Computed values

Crystal, Space group, Case, Method, Remark, Result, experiment
α-SnS, Pnma, at 3 GPa, WC, -, theoretical smallest direct gap 0.760 eV, "SnS (orthorhombic, Pnma) at ambient pressure: smallest direct gap 1.3 eV (bulk)"
orthorhombic In2TlAl2Sb5 (indium thallium aluminum antimonide), Imm2, at 6 GPa, optB86b-vdW, -, theoretical smallest direct gap 0.372 eV, -
orthorhombic intermetallic TiMo2Pt, Ama2, -, LDA (VWN), -, density of states within about 0.2 eV of the Fermi level 1.012 states/eV per atom, -
MgZnSe2, P-4m2, at 2 GPa, WC, -, volume 23.4 Å³/atom, -
rhombohedral BeHgS2 (beryllium mercury sulfide), R3m, -, r2SCAN meta-GGA, -, bulk modulus 70 GPa, -
orthorhombic RaMg2TeS2, Immm, -, PET-MAD-S 1.6 (machine-learned potential), -, shear modulus (Hill average) 23.71 GPa; Young's modulus (Hill average) 60.64 GPa; Poisson's ratio (Hill average) 0.279; longitudinal speed of sound in a polycrystal 4.053 km/s; transverse speed of sound in a polycrystal 2.245 km/s; elastic Debye temperature 246.9 K, -
trigonal Ti4S5Te3, P3m1, -, rVV10, -, lowest optical phonon at the zone centre (negative if imaginary) 14.56 cm⁻¹, -
orthorhombic Ti2TaGe3 (titanium tantalum germanide), Pmmm, -, HSE06 hybrid DFT, -, volume 15.9 Å³/atom, -
tetragonal intermetallic MoNbAl2, P4/mmm, -, GGA-PBEsol, -, formation energy -0.18 eV/atom, -
hexagonal intermetallic Ca3Mg3Ga2, P-62m, -, r2SCAN+D3(BJ), doubtful: it includes the strain energy of another functional's geometry, formation energy -0.24 eV/atom, -
rhombohedral Li3MoO3F3, R3, -, GGA-PBEsol, without LO-TO splitting, highest zone-center phonon 918 cm-1, -
InB3Sb4, Cm, -, DFT-LDA, -, density of states within about 0.2 eV of the Fermi level 0.106 states/eV per atom, -
trigonal Sn3As2S6, P-3, -, r2SCAN meta-GGA, -, volume 25.6 Å³/atom, -
monoclinic Mg2Hg4TeSSe4, C2/m, -, r2SCAN meta-GGA, without LO-TO splitting, highest zone-center phonon 271 cm-1, -
ScIrCoIn, F-43m, -, optB88-vdW+SOC, -, theoretical band gap 0.00 eV, -
tetragonal Ca4AsSe2Cl, I4/mmm, -, GGA-PBEsol, doubtful, hole mass (harmonic mean over directions) 0.510 m_e, -
orthorhombic NbVRh2Pt2Zn2, C222, -, PBEsol+SOC, doubtful: it includes the strain energy of another functional's geometry, energy of mixing from NbRhPtZn and VRhPtZn in the I-4m2 structure 4.749 meV/atom, -
Ir2CuAgAl4, C222, -, PBEsol+SOC, -, density of states within about 0.2 eV of the Fermi level 0.086 states/eV per atom, -
orthorhombic InB3N2As2, Amm2, -, HSE06 hybrid DFT, doubtful: it relaxed to a cell whose proportions differ from the given one's by over 8%, volume 17.7 Å³/atom, -
orthorhombic VTi3C2Si2, Pmm2, -, SOGGA, -, formation energy -0.34 eV/atom, -
WZ indium phosphide, -, "+1.5% uniaxial strain along [1-100], other dimensions held", GFN1-xTB (tight binding), -, "energy relative to the unstrained cell 1.858 meV/atom; uniaxial stress, positive in tension 1.496 GPa", -
orthorhombic intermetallic W3Mo, Ama2, -, HSE06 hybrid DFT, -, theoretical band gap 0.00 eV, -
tetragonal iron digermanide, I4/mcm, +2.4% biaxial strain in the (110) plane, HSE06 hybrid DFT, -, magnetic moment 0.77 μB/atom, -
monoclinic La3Y3Bi3Te2Se, Cm, at 3 GPa, HSE06 hybrid DFT, -, volume 30.2 Å³/atom, -
orthorhombic Mg3ZnO4 (magnesium zinc oxide), Cmmm, "+3.6% biaxial strain in the (001) plane, other dimensions held", GGA-PBEsol, -, "energy relative to the unstrained cell 27.13 meV/atom; mean in-plane stress, positive in tension 12.49 GPa", -
SiSn, Fmmm, +0.8% biaxial strain in the (010) plane, PBEsol+D3(BJ), -, theoretical band gap 0.00 eV, -
W3Mo2Ru, P4/mmm, -, GGA-PBEsol, -, density of states within about 0.2 eV of the Fermi level 0.920 states/eV per atom; shear modulus (Hill average) 112.6 GPa; Young's modulus (Hill average) 301.0 GPa; elastic constant C11 434.8 GPa; elastic constant C12 248.8 GPa; elastic constant C13 239.9 GPa, -
ZnTiN2, I-42d, -, GGA-PBEsol, doubtful: two programs disagree under PBEsol; without LO-TO splitting, highest zone-center phonon 758 cm-1, -
orthorhombic BAlAs2, Pmm2, +1.5% biaxial strain in the (001) plane, DD-RSH-CAM, -, theoretical band gap 0.87 eV, -
tetragonal BaPbW2O8 (barium lead tungsten oxide), I-4m2, -, r2SCAN+rVV10, -, electron effective mass 1.25 m_e, -
tetragonal YGaV2O8 (yttrium gallium vanadium oxide), I-4, on the lattice of YScV2O8, r2SCAN meta-GGA, -, lowest optical phonon at the zone centre (negative if imaginary) -115.4 cm⁻¹; mean electronic relative permittivity 5.416; long-wavelength refractive index (mean over directions) 2.327; birefringence (extraordinary less ordinary index) -0.189, -
Sc3In3YN7, R3m, -, mBEEF, doubtful: it includes the strain energy of another functional's geometry, formation energy -1.05 eV/atom, -